DFT results

According to PBE, Co2Ni2GeSi3 in Pm has a minimum first-shell coordination distance d_min of Si of 2.270 Å and a longest Si bond length in the first coordination shell of 2.691 Å. At the PBEsol level, ordered Ge0.4Si0.6 in C2/m, #12 shows a minimum first-shell coordination distance d_min of Si of 2.353 Å and a longest Si bond length in the first coordination shell of 2.409 Å.